Formula & Symmetry & System & Theory & Remark & Result \\
\hline
adsorbed CH$_{3}$F on Ir(100) & - & - & r2SCAN+rVV10//rev-vdW-DF2 & the same calculation in rev-vdW-DF2 missed its lab check & surface binding energy of the adsorbate, E$_{b}$ (negative if bound) -0.34 eV; formation energy (gas-phase references: CH$_{4}$, HF, H$_{2}$) 0.86 eV \\
As-terminated In$_{0.5}$Ga$_{0.5}$As(001)/Al$_{2}$O$_{3}$ heterostructure & - & O atom (bonded to 2 Al at 1.69 to 1.70 Å with an angle of 137°; 3.1 Å from the defect's centre; 1.4 Å into the amorphous Al2O3 from the interface) at an O vacancy (charge 0; 1.0 Å into the amorphous Al2O3 from the interface) in a stack & HSE06 & one small model of the interface; the alloy is an ordered stand-in; includes a wider rearrangement of the stack & IAO-derived net atomic charge q(O) in the ground state -0.95 e \\
In in place of one Si atom in the top plane of the Mo/Si-terminated tetragonal MoSi2(110) surface & - & In relaxes off the site & rev-vdW-DF2 & this method missed its lab check on pure metals & formation energy of substitutional In at the Si site relative to InH$_{3}$(g) − 3/2 H$_{2}$(g) and Si(s) -1.73 eV; ΔE$_{seg}$ (this site minus the equivalent site at 4.5 Å depth) -1.94 eV \\
F on As's site in free-standing monolayer arsenene (buckled honeycomb) & - & - & r2SCAN+rVV10 & depends on the cell's size; the same atoms are lower as another defect; not checked against measurements & ΔH$_{f}$(q = 0) vs F$_{2}$ gas and solid As -1.22 eV; neutral-defect formation energy (μ_As from the host monolayer, other species from elemental references) -1.13 eV \\
an O vacancy near the interface of HfO2 on Ge(001) & - & 0.4 Å into the amorphous HfO2 from interface 1, the upper (001) face of Ge against HfO2, total charge 0, reaction: the O vacancy + H2 → 2 H on its cations & HSE06 + transition-state theory with a kT/h prefactor & one path at one site in one model; the bonds that change differ from those named; not checked against measurements & log10 of the zero-point-energy-corrected forward reaction frequency in Hz (s⁻¹) at 125 °C -5.4; log10 of the zero-point-energy-corrected forward reaction frequency in Hz (s⁻¹) at 400 °C 2.3; common logarithm of the zero-point-corrected back-reaction rate in s⁻¹ at 125 °C -10.9; common logarithm of the zero-point-corrected back-reaction rate in s⁻¹ at 400 °C -0.9 \\
α-cristobalite SiO2(101) with 4.9 single silanols per nm² & - & reaction Sn-O-H* + SiMe3(NMe2) → Sn-O-SiMe3* + HNMe2 (next cycle's ligand exchange; following O-H* + SnCl4 → O-SnCl3* + HCl and then O-SnCl3* + H2O → O-SnCl2(OH)* + HCl and then O-SnCl2(OH)* + H2O → O-SnCl(OH)2* + HCl and then O-SnCl(OH)2* + H2O → O-Sn(OH)3* + HCl; the grafted Sn is bonded to one O and one OH of the surface), 1.63 nm² cell & r2SCAN+rVV10 & not checked against measurements; the reference surface relaxed to a lower form; the starting fragment isn't quite the equation's & ΔE from infinitely separated reactants to infinitely separated products -0.85 eV; energy of reaction with all products still adsorbed, relative to the isolated reactants -1.18 eV; energy cost of releasing the product molecule from the surface into the gas phase 0.33 eV \\
amorphous 1:3:6 indium-gallium-zinc oxide & - & O atom (bonded to 1 In, 1 Ga and 1 Zn; 3.52 Å from the defect) at interstitial H (charge -1; as H on metal; nearest metals Zn at 1.7 Å, Ga at 1.9 Å, Ga at 2.8 Å, In at 2.8 Å and Zn at 2.9 Å) & LAK on r2SCAN geometries & such values missed their lab check; a learned potential made the glass; usually not the lowest form at this charge & ¹⁷O quadrupole coupling C_Q (eQV_zz/h) 4.26 MHz \\
O-precovered Ru(0001) (0.25 ML, hcp sites, 2×2) & - & C atom (bonded to H and 2 C; one of 5 alike) of intact adsorbed (benzene)(1,3-cyclohexadiene)ruthenium, coverage 0.99 per nm² & PBEsol ΔSCF on r2SCAN+rVV10 geometries & its lab check passed, but had no case like this; partly dissociated, with a bond stretched by over 18%; at best metastable, as a reacted form is lower & C 1s BE (vs. E$_{F}$, one-point calibration to experiment) 284.05 eV \\
Hf–O bond cleavage of the Hf(OH)$_{3}$–OY(OH)$_{2}$(H$_{2}$O) cluster (a doped/mixed HfO$_{2}$ model) by H$_{2}$O$_{2}$ in water, O–O bond retained & - & 3 further explicit waters, etchant at 1 mol/L, a path on which the metal first binds the new group & ωB97M-V/C-PCM//B3LYP-D4 & this method missed its lab check; the change with temperature is unreliable; the metal has fewer neighbors than in many solids, so may react far more easily than its film; the metal may hold too few waters; ωB97M-V's barriers on metals are below measured ones; forms with a further bridge, which can be much lower, were left out & log10 of the reaction rate per bond in 1/s from the Eyring equation at 80 °C with 1 M etchant 2.9 \\
the gas-phase dissociation BMe2(dmae) → BMe2 + dmae & - & dmae: 2-dimethylaminoethoxo & r2SCAN-D4//ωB97X-D3(BJ) & not checked against measurements & dissociation energy at 0 K 5.34 eV \\
monoclinic hafnium dioxide & P2$_{1}$/c & defect pair of an oxygen-site vacancy and a zirconium dopant on a hafnium site, charge +1, spin 1/2, on the O site with 3 Hf at a mean 2.08 Å, about C1 symmetry & PBEsol on HSE06 geometries & - & summed spin population Σρ(Hf) 0.38 electrons; summed spin population Σρ(O) 0.34 electrons; summed spin population Σρ(Zr) 0.28 electrons \\
MgSe$_{2}$Zn & P$\bar{4}$m2 & molybdenum at an interstitial site, an ordered alloy & HSE06 & a lower state may be missing; this method missed its lab check on levels & ZPL position for hole capture by a center of charge +1 1.61 eV; reorganisation energy λ for hole capture by a centre of charge +1 0.30 eV; average phonon energy ⟨ħω⟩ for hole trapping at a defect of charge +1 29 meV; lower limit on the Huang–Rhys factor for hole capture by a center of charge +1 10.2; classical activation barrier to radiationless hole capture at a centre of charge +1 1.43 eV; peak emission energy E$_{em}$ for hole capture at charge +1 (if radiative) 1.31 eV \\
La-doped ferroelectric orthorhombic HfO$_{2}$ (Pca2_1, 12.5% of cation sites) with charge-compensating vacancies on 3.12% of the O sites and the dopants successively filling adjacent cation planes perpendicular to the a axis & - & stress-free, Hf28La4O62 cell, lowest unconstrained path found for polarization reversal in 32 formula units & LDA & not checked against measurements & ferroelectric switching energy barrier 58.0 meV per formula unit \\
amorphous 2:3:1 indium-gallium-zinc oxide & - & O atom (bonded to 3 In and 1 Zn; 2.65 Å from the defect) at an O vacancy holding one H (charge -1; as H on metal; the missing O was bonded to 3 In and 1 Ga; nearest metals Ga at 2.0 Å, In at 2.3 Å, In at 2.3 Å, In at 2.4 Å and Ga at 2.8 Å) & r2SCAN & not checked against measurements; a learned potential made the glass; it may ionize in a larger cell; metals trap two of the electrons, and in HSE06 such forms are almost never as stable as charge +1; includes a lasting rearrangement of the glass; without the cell's charged background, about 0.2 eV higher per unit of positive charge; with the core hole its sign may differ & ΔE$_{B}$(O 1s, initial state) with respect to the pristine-film O average 0.28 eV; O 1s binding energy shift in the initial-state approximation, relative to the same atom without the defect 0.07 eV \\
otherwise clean Si(001)-2×1, with its top layer of Ge & - & reaction C3H7* → H* + C3H6(g) (β-hydride elimination; the group's β H atom goes to a surface Ge atom that is two bonds from its site) at the two atoms of one dimer (Ge-C3H7 and Ge-H), 2.36 nm² cell & r2SCAN+rVV10 & a state with two lone dangling bonds may have a lower, spin-polarized form & net change over the step in the simulation cell's out-of-plane dipole (positive outwards, initial surface to final surface, any gas-phase product removed) -0.13 e Å \\
aqueous cleavage of the Si-H bond of Si-H at a corner of a ten-atom cage cut from silicon and capped with H, as on a (111) face (a cluster model of silicon) by water (helped by H3PO4) & - & 3 further explicit waters, etchant at 1 mol/L, associative path & ωB97M-V/C-PCM//B3LYP-D4 & this method missed its lab check; in ωB97M-V/SMD it lies below a neighboring minimum, so is no barrier from that side & free energy of TS1 (Si–O formation with H transfer) relative to the isolated reactants at 25 °C 154.2 kJ mol⁻¹ \\
gaseous NO2 & - & name: nitrogen dioxide & binary-encounter-Bethe (BEB) theory on G0W0 levels//ωB97X-D3(BJ) & not checked against measurements & total electron impact ionisation cross-section at 100 eV 4.35 Å²; total electron impact ionisation cross-section at 200 eV 3.87 Å²; total electron impact ionisation cross-section at 500 eV 2.49 Å²; total electron impact ionisation cross-section at 1000 eV 1.57 Å² \\
excess Ga atom in non-crystalline Zr$_{41}$Si$_{11}$N$_{48}$ & - & relaxed from the largest voids, mean over sites & r2SCAN & a learned potential made the glass & Bader charge of Ga at rest -0.56 e; Bader atomic volume of Ga in the relaxed resting position 21.8 Å^3; magnetic moment of Ga at rest 0 μ_B; shortest interatomic distance from Ga after relaxation 2.26 angstrom \\
thermal atomic layer deposition of Rh on Rh(100) using [RhCl(CO)$_{2}$]2 and H$_{2}$ & - & doses: 10 Pa for 2 s then 100 Pa for 10 s, with 5 s purges & a mean-field microkinetic model on rev-vdW-DF2 (worse than guessing on published processes) & this model missed its lab check; the model has no sink for the precursor's carbon, so any that stays limits growth; unlimited, CVD-like growth from an endless supply of gas & net Rh growth per cycle at 300 °C 82 atoms/nm²; net Rh growth per cycle at 400 °C 2600 atoms/nm² \\
F-covered Pd(111) surface & - & 10.1 F atoms/nm² & BEEF-vdW on rescaled rev-vdW-DF2 geometries & the same calculation in rev-vdW-DF2 missed its lab check on pure metals; metastable, as a structure with a displaced host atom lies lower & average adsorption energy per F atom relative to HF(g) − ½ H$_{2}$(g), negative if exothermic 0.84 eV \\
gaseous PtCp2 & - & name: bis(cyclopentadienyl)platinum & ωB97M-V without VV10//ωB97X-D3(BJ) & not checked against measurements & static electronic polarizability (α$_{xx}$ + α$_{yy}$ + α$_{zz}$)/3 22.4 Å^3 \\
third intermediate in the aqueous cleavage of the Si-N bond of Si(CH3)(NH2)2-NHSiH3 (a cluster model of SiCN) by water (helped by NH3) & - & 3 further explicit waters, etchant at 1 mol/L, associative path; at this point: adduct & ωB97M-V/SMD//B3LYP-D4 & - & Si-N WBO (bond to leaving group) 0.42; IAO atomic charge at the Si centre 1.66 e; q$_{IAO}$(leaving N) -0.95 e; WBI(Si–O, new bond) 0.74 \\
hydroxylated (0001) surface of α-Al$_{2}$O$_{3}$ with a bridging OH density of 15.3 nm⁻² & - & Ta atom (in a molecule with no bond to the surface; bonded to 5 N) of intact adsorbed Ta(NMe2)5, coverage 0.73 per nm² & HSE06 ΔSCF on r2SCAN+rVV10 geometries & not checked against measurements; less sure for a transition metal in a compound & Ta 4f7/2 binding energy shift with respect to the Ta atom bonded to 5 N in Ta(NMe2)5 vapour -0.66 eV \\
H-terminated GaN(0001) & - & reaction N2H4(g) + H* → N2H3* + H2(g) (exchange with a surface group; the molecule's H atom bonds to the surface group's H atom, and the rest of the molecule stays on the surface) at a surface Ga atom, H on three top atoms in four, 1.05 nm² cell & transition-state theory on RPBE//r2SCAN+rVV10 & not checked against measurements & log10 of the rate in s⁻¹ per unoccupied site for gas-phase reactant at 1 Torr crossing the barrier at 700 °C -0.4; log10 of the rate in s⁻¹ per unoccupied site for gas-phase reactant at 1 Torr crossing the barrier at 900 °C -0.1; log10 of the rate in s⁻¹ per unoccupied site for gas-phase reactant at 1 Torr crossing the barrier at 1100 °C 0.2; log10 k$_{int}$ (k$_{int}$ in s⁻¹, from an intermediate) at 700 °C 6.3; log10 k$_{int}$ (k$_{int}$ in s⁻¹, from an intermediate) at 900 °C 7.5; log10 k$_{int}$ (k$_{int}$ in s⁻¹, from an intermediate) at 1100 °C 8.4 \\
CH$_{3}$C(CH$_{2}$)CH$_{3}$* → CH$_{3}$C(CH)CH$_{3}$* + H* over the clean Al-terminated D023-ZrAl$_{3}$(110) surface & - & - & rev-vdW-DF2 & this method missed its lab check & energy barrier for the surface reaction from the adsorbed initial state 1.32 eV; transition-state energy relative to the gas-phase reactant 0.44 eV \\
rutile SnO2 & P42/mnm & Tc on Sn's site, in its lowest form at each charge & r2SCAN & the supercell may bias an open shell's anisotropy; not checked against measurements & sensitivity of the defect formation energy to biaxial tensile strain in the (001) plane, charge state +2, electron chemical potential at the VBM 104 meV/%; strain derivative of the defect formation energy under uniaxial tension along [100], charge state +2, Fermi level at the VBM 21 meV/% \\
Si-site Sb substitution at the coincidence interface joining tetragonal MoSi$_{2}$(110) to TiN(001) & - & one solute atom per 1.06 nm², matched at 6:12 surface cells, rotated by 1.7°, TiN strained by 2.7% and -3.8% & r2SCAN & not checked against measurements; an idealized interface, with no sites tried inside the TiN & minimum segregation energy over all sites, relative to a substitutional site in bulk MoSi$_{2}$ (negative if bound) -1.06 eV \\
clean Cu(111) single-crystal surface & - & ordered monolayer of the phosphonic acid C2H7O3P (R-PO(OH)2 → RPO3H* + ½ H2, R = ethyl), 5.21 molecules per nm², 2 per cell & rev-vdW-DF2 & - & average number of bonds formed with the substrate 2.5 per molecule \\
amorphous In-Ga mixed oxide with a molar In-to-Ga ratio of 1:5 & - & Ga atom (bonded to 4 O; 3.71 Å from the defect) at an O vacancy holding two H (charge +2; as one H on metal and a hydroxyl; the missing O was bonded to 1 In and 2 Ga; nearest metals Ga at 1.8 Å, Ga at 1.9 Å, In at 2.3 Å, Ga at 3.1 Å and Ga at 3.3 Å) & HSE06 on r2SCAN geometries & such values missed their lab check; a learned potential made the glass & C_Q (e²qQ/h) of ⁷¹Ga 32.9 MHz \\
4H-carborundum & - & defect pair of hydrogen at an interstitial site and interstitial carbon, net spin 1 μB at charge 0 and 0 μB at charge -1, in a metastable form at charge -1 & DD-r2SCAN & such values missed their lab check & photoluminescence linewidth at 0 K for recombination of a valence-band hole with the defect in charge state -1 0.43 eV \\
gaseous Mo(cod)(CO)4 & - & name: tetracarbonyl(1,5-cyclooctadiene)molybdenum & G0W0@ωB97X-D3(BJ)//ωB97X-D3(BJ) & not checked against measurements & binding energy of occupied level 1 counted down from the HOMO, degenerate levels counted once 7.2 eV; binding energy of occupied level 2 counted down from the HOMO, degenerate levels counted once 7.7 eV; binding energy of occupied level 3 counted down from the HOMO, degenerate levels counted once 10.0 eV; binding energy of occupied level 4 counted down from the HOMO, degenerate levels counted once 11.9 eV; binding energy of occupied level 5 counted down from the HOMO, degenerate levels counted once 12.4 eV; binding energy of occupied level 6 counted down from the HOMO, degenerate levels counted once 12.8 eV \\
protonolysis reaction Si(NH$_{2}$)$_{3}$(OCH$_{3}$)(g) + NH$_{3}$(g) → Si(NH$_{2}$)$_{4}$(g) + CH$_{3}$OH(g) & - & - & ωB97M-V//ωB97X-D3(BJ) & this method missed its lab check on activation energies & enthalpic barrier at 298 K from infinitely separated reactants along the singlet reaction path 110.9 kJ mol⁻¹ \\